Computed values

Task: estimate the r2SCAN+rVV10 result for the (101) surface of Mg2HgCdSe4 (I-42m) (ending in half a plane of Se over Mg, Se and Cd, from the bulk band edges).
Answer: electron affinity 4.7 eV

Q: What does r2SCAN+U give for the (010) surface of monoclinic AgNiF5 (C2/c, monoclinic) (outermost layer a half layer of F, subsurface 3 F, from the bulk band edges)?
A: The electron affinity is 8.4 eV.

Q: What does r2SCAN+rVV10 give for the (001) surface of monoclinic C12H8FeN10 (C2/m, monoclinic) (outermost layer H, subsurface N, from the bulk band edges)?
A: The electron affinity is 3.1 eV.

Task: estimate the DFT-HSE06 result for the (10-2) surface of monoclinic C10H14N2O8P2Zn2 (P21/c, monoclinic) (outermost layer H, subsurface O, PO (out of CPO), Zn (out of ZnH) and 2 O, from the bulk band edges).
Answer: electron affinity 4.2 eV

Task: estimate the DFT-HSE06 result for the (001) surface of orthorhombic CaSnO3 (Cmcm, orthorhombic) (outermost layer CaO, subsurface O, from the bulk band edges).
Answer: electron affinity 1.9 eV

Q: What does DFT-HSE06 give for the (10-10) surface of hexagonal Na6CoSe4 (P63mc, hexagonal) (outermost layer Na, subsurface 2 Na, from the bulk band edges)?
A: The electron affinity is 1.4 eV.

Q: What does DFT-HSE06 give for the (10-10) surface of La3CuSiS7 (P63) (ending in S over S and La, from the bulk band edges)?
A: The electron affinity is 3.4 eV.

Q: What does r2SCAN+U give for the (100) surface of mullite-type Bi2Fe4O9 (outermost layer Bi, subsurface FeO, from the bulk band edges)?
A: The electron affinity is 2.3 eV.

Q: What does DFT-HSE06 give for the (110) surface of zinc-blende BeS (F-43m, cubic) (outermost layer BeS, subsurface BeS, from the bulk band edges)?
A: The electron affinity is 3.0 eV.

Task: estimate the DFT-HSE06 result for the (10-1) surface of triclinic CaCO3 (P-1, triclinic) (outermost layer 2 O, subsurface C, from the bulk band edges).
Answer: electron affinity 0.8 eV

Task: estimate the DFT-HSE06 result for the (100) surface of LaErS3 (P21/m) (ending in S over Er (out of ErS), S (out of ErS) and LaS, from the bulk band edges) (remark: 4f levels left out).
Answer: electron affinity 4.3 eV

Q: What does r2SCAN+rVV10 give for the (010) surface of orthorhombic SrCaZnSbAs (Cmc21, orthorhombic) (outermost layer Sr, subsurface As, from the bulk band edges)?
A: The electron affinity is 1.2 eV.